We ran LAK on r2SCAN geometries on a Ga atom (bonded to 4 O at 1.83 to 1.87 Å) (the higher in coupling of 2 such) in amorphous Ga-Zn oxide (Ga:Zn = 1:1) (defect-free, quenched sample 7) (remark: such values missed their lab check; a learned potential made the glass) and found that its ⁷¹Ga quadrupolar coupling constant C_Q is 18.1 MHz.
When a Ga atom (with a share of the trapped electrons; neighbours O at 1.83 and 1.90 Å; H at 1.65 Å; nearest metal In at 2.86 Å; 1.37 Å from the defect) at an O vacancy with one H 2.3 Å away (charge -1; as H on metal; the missing O was bonded to 2 In and 1 Ga; the metals nearest to the vacant site are Ga at 1.4 Å, In at 1.8 Å, In at 2.2 Å, Ga at 3.3 Å and Zn at 3.5 Å) in amorphous phase of InGaZnO4 (3 K/ps quench) is calculated with DFT-r2SCAN (remark: such values missed their lab check; a learned potential made the glass; metals trap two of the electrons, and in HSE06 such forms are almost never as stable as charge +1), the ⁷¹Ga quadrupolar coupling constant C_Q is 11.3 MHz and the quadrupole asymmetry parameter η is 0.46.